Computed values

Crystal, Method, Remark, Rate constant k(25 °C) per path for descent of the step by hopping [s⁻¹], Rate constant k(100 °C) per path for descent of the step by hopping [s⁻¹], Rate constant k(250 °C) per path for descent of the step by hopping [s⁻¹], Rate constant k(400 °C) per path for descent of the step by hopping [s⁻¹]
single Rh adatom at a triangular-microfacet step edge (B step) on the (111) face of Pt, transition-state theory on PBEsol, the same calculation in r2SCAN+rVV10 missed its lab check on barriers; functionals disagree on its spin, 0.81, 270, 200000, 7.8e+06
"single In atom adsorbed at an A-type, square-microfaceted step of Rh(111)", transition-state theory on RPBE with PBEsol's prefactor, the same calculation in r2SCAN+rVV10 missed its lab check on barriers, 1.9e+08, 1.1e+09, 7.8e+09, 2.4e+10
single Ti adatom at a triangular-microfacet step edge (B step) on the (0001) face of Os, transition-state theory on r2SCAN+rVV10, this method missed its lab check on barriers, 0.0029, 3.3, 9900, 840000
single Pd adatom at a close-packed step on Pd(100), transition-state theory on PBEsol, the same calculation in r2SCAN+rVV10 missed its lab check on barriers, 3.2e-07, 0.0021, 46, 12000